First-principles data

Task: estimate the r²SCAN+rVV10 result for polar orthorhombic (Pca21) ZrO2 with Ti on 6.25% of the cation sites ((001) film, biaxial strain ε = +2%, one quasi-random cation arrangement in a Zr30Ti2O64 cell).
Answer: Born effective charge Z* of Ti (average) 5.31 e, Born effective charge Z* of Zr (average) 5.40 e and Born effective charge Z* of O (average) -2.69 e

Q: What does r²SCAN+rVV10 give for monoclinic (P21/c) Hf0.5Zr0.5O2 with Ti on 18.8% of the cation sites (stress-free, one quasi-random Hf13Zr13Ti6O64 cell)?
A: The Born effective charge Z* of Ti (average) is 5.10 e, the Born effective charge Z* of Hf (average) is 5.26 e, the Born effective charge Z* of Zr (average) is 5.33 e and the Born effective charge Z* of O (average) is -2.63 e.

Q: What does r²SCAN+rVV10 give for tetragonal (P42/nmc) HfO2 with Ti on 6.25% of the cation sites (clamped to the polar phase's (111) plane at +3% biaxial strain, in its own lowest orientation, one quasi-random Hf30Ti2O64 cell) (remark: the tetragonal cell is distorted, and is tetragonal only on average)?
A: The Born effective charge Z* of Ti (average) is 5.16 e, the Born effective charge Z* of Hf (average) is 5.22 e and the Born effective charge Z* of O (average) is -2.61 e.

Task: estimate the r²SCAN+rVV10 result for the tetragonal polymorph of Hf0.5Zr0.5O2 (P42/nmc) with titanium replacing 9.38% of the host cations (zero stress, one Zr15Hf14Ti3O64 special quasirandom structure (SQS)) (remark: the tetragonal cell is distorted, and is tetragonal only on average).
Answer: Born effective charge Z* of Ti (average) 5.13 e, Born effective charge Z* of Hf (average) 5.32 e, Born effective charge Z* of Zr (average) 5.39 e and Born effective charge Z* of O (average) -2.67 e